Computed values

Formula & Space group & System & Method & Electronic density of states near the Fermi level (within about 0.4 eV) [states/eV per atom] \\
\hline
Mg$_3$Hf$_2$ & R$\bar{3}$m & - & MVS & 0.436 \\
CaYSc$_2$Se$_4$ & P2/m & neutral missing selenium atom (next to 1 Ca, 3 Sc and 2 Y), supercell size: 32 atoms & DFT (LDA) & 0.536 \\
Nb$_2$PtNi & I4/mmm & neutral niobium-on-nickel antisite, supercell size: 36 atoms & DFT-HSE06 & 0.580 \\
InTe & Fm-3m & - & MS1 & 0.432 \\
Pb$_2$CdSnTe$_4$ & P4mm & - & DFT-HSE06 & 0.059 \\
Ge7C & Pmm2 & - & DFT-r2SCAN & 0.059 \\
Hf$_3$MnN & Cmcm & neutral missing manganese atom, supercell size: 30 atoms & DFT-HSE06 & 0.506 \\
D022 NbPd$_3$ & I4/mmm & substitutional magnesium on the palladium site (site 2 of 2), substituted fraction x = 1/27 & DFT-r2SCAN & 0.506 \\